Computed values

When GeSiCSn (P3m1) is calculated with GGA-PBE, the average volume per atom is 19.0 Å³ per atom.
When HfWMo2SeTe7 (Pm) is calculated with DFT-LDA (remark: doubtful: it includes the strain energy of another functional's geometry), the ΔH_mix relative to W2Mo2SeTe7 (Pm) and Hf2Mo2SeTe7 (Pm) is 6.154 meV atom⁻¹.
We ran GGA-PBEsol on a phosphorus substitutional on sulfur (P_{S}) (next to 1 Cu and 3 Zn) in copper zinc sulfide (CuZnS2) (P3m1) (25% P-doped, under +2% (0001) epitaxial strain) and found that its lattice constant a is 3.741 angstrom, its c lattice constant is 6.105 angstrom, its average distance from the dopant site to its 4 nearest neighbors is 2.329 angstrom and its ΔV_atom/V_atom is 0.302 %.
We ran PET-MAD-S 1.6 (machine-learned potential) on a neutral carbon monovacancy (V_{C}) in scandium niobium carbide (ScNbC2) (R-3m) (biaxially strained by -0.5% in the (0001) plane ({111} in cubic notation), cell of 28 atoms, elemental reference states) and found that its E_form is 0.10 eV.